Simulation summary

We ran PBEsol on HSE06 geometries on Ru on Ga's site in zinc-blende GaP (F-43m) (charge -1, spin 1, about C3v symmetry, nucleus: P with 1 Ru at 2.30 Å and 3 Ga at 2.33 to 2.37 Å, 2.3 Å from the atom with the most spin, mean of 3 alike) (remark: the ground state is unsure) and found that its ∫(ρ↑ − ρ↓) dV over the atom's Voronoi cell is 0.133 electrons.
We ran transition-state theory with Eckart tunneling on ωB97M-V//ωB97X-D3(BJ) on the gas-phase abstraction Sc(Me-amd)3 + H → Sc(CH3NC(CH3)NCH2)(Me-amd)2 + H2 (Me-amd: N,N'-dimethylacetamidinate) (remark: not checked against measurements) and found that its log10 of the fraction of collisions leading to reaction at 100 °C (high-pressure limit) is -3.3, its log10 of the fraction of collisions leading to reaction at 200 °C (high-pressure limit) is -3.0, its log10 of the fraction of collisions leading to reaction at 300 °C (high-pressure limit) is -2.8 and its log10 of the fraction of collisions leading to reaction at 400 °C (high-pressure limit) is -2.7.
We ran transition-state theory on rev-vdW-DF2 on a lone Pd adatom on Ti-terminated TiN(111) with nothing else adsorbed (remark: the same calculation in r2SCAN+rVV10 missed its lab check on barriers; the program warned about an electronic state; only a scale, as the barrier is under 3 kT) and found that its adatom hop rate per path along the easy diffusion direction at 400 °C is 1.1e+11 s⁻¹.
We ran HSE on a N–Nb defect pair (N<sub>i</sub>–Nb<sub>Hf</sub>) in monoclinic hafnium(IV) oxide (P2<sub>1</sub>/c, #14) (charge -1, spin 1/2, about C1 symmetry, nucleus: O with 1 N at 1.43 Å, 1 Nb at 2.00 Å and 3 Hf at 2.44 to 2.86 Å, part of the defect, 2.0 Å from the atom with the most spin) (remark: this charge is never the stable one) and found that its ¹⁷O A<sub>iso</sub> is 1.06 MHz, its ¹⁷O anisotropic HFCC A<sub>aniso</sub> (A∥ = A<sub>iso</sub> + 2A_aniso) is 2.56 MHz, its quadrupolar coupling constant χ of oxygen-17 is -11.7 MHz, its asymmetry parameter of the electric-field-gradient (EFG) tensor is 0.36, its ∫(ρ↑ − ρ↓) dV over the atom's Voronoi cell is -0.005 electrons and its site-projected net spin of p character (PAW sphere) is -0.013 electrons.